FeCo5 [Cmmm]; r²SCAN; magnetization M: 1.98 Bohr magnetons per atom
YAlN2 [C2/m]; PET-OMAD-S (machine-learned potential) (remark: without LO-TO splitting); ω_max(Γ): 698 cm-1
orthorhombic La2CuO4, +3% biaxial strain in the (001) plane; optB88-vdW; N(E) within ~0.4 eV of EF: 0.149 states/eV per atom
TaNi7 [C2/m]; GGA-PBEsol; formation energy per atom: -0.18 eV atom⁻¹
Cs2SiF2Br2Cl2 [Fmmm]; BLYP (remark: doubtful: it includes the strain energy of another functional's geometry); formation energy per atom: -2.08 eV atom⁻¹
NbMn8Fe3 [P3m1], on the lattice of NbMn8Ru3; GGA-PBEsol (remark: doubtful); mean NN distance: 2.377 Å; mean bond length between the Fe site and its 16 nearest neighbours: 2.729 Å
CoPt4 [I4/mmm]; DFT-LDA; N(E) within ~0.2 eV of EF: 1.353 states/eV per atom; electron spin polarization in an energy window around EF: -5.34 %; maximum local spin moment: 1.902 μB
Pb2ZnSnS4 [R-3m]; PET-OMAD-S (machine-learned potential); formation energy per atom: -0.50 eV atom⁻¹
LaNaSeSO8 [P3m1], on the lattice of LaAgSeSO8; r²SCAN (remark: doubtful); me*: 1.00 m0
Fe7Ni3 [C2/m], -1% uniaxial strain along [001]; GGA-PBEsol; magnetization M: 1.72 Bohr magnetons per atom; vs experimental value: unstrained Fe0.7Ni0.3 (alloy): saturation moment per atom = 2.272 μB (2 K, mean moment, mainly bcc with minor fcc before annealing)
Si3C2Ge [Cm], -1.5% biaxial strain in the (001) plane; GGA-PBEsol; a-axis lattice constant: 17.12 Å; b lattice parameter: 3.184 Å; lattice parameter c: 5.962 Å; ρ: 3.877 g/cm³; mean NN distance: 1.958 Å; d_min(C–first shell): 1.865 Å
C12H10Br2ZnN2O4 [P-1]; r²SCAN+rVV10 (remark: doubtful: it includes the strain energy of another functional's geometry); formation energy per atom: -0.44 eV atom⁻¹
MoF6 [Im-3m], at 6 GPa; HSE06+D3; a-axis lattice constant: 5.891 Å; ρ: 3.411 g/cm³; mean NN distance: 1.807 Å; vs experimental value: MoF6 (orthorhombic, Pnma) at ambient pressure: density = 3.27 g/cm³ (237 K)
B2 CoGa [Pm-3m], +2.4% uniaxial strain along [001]; r²SCAN-L; calculated band gap Eg: 0.00 eV
Ni3N [P6322]; r²SCAN; elastic tensor component C33: 311.2 GPa; elastic tensor component C44: 94.39 GPa; Poisson's ratio (Voigt–Reuss–Hill average): 0.339; longitudinal wave speed cL in a polycrystal: 6.321 km s⁻¹; polycrystalline transverse sound velocity: 3.122 km s⁻¹; Debye temperature (elastic): 490.9 K
Fe4Ga [I4/m]; RPA@PBEsol (remark: doubtful: it includes the strain energy of another functional's geometry); formation energy per atom: -0.07 eV atom⁻¹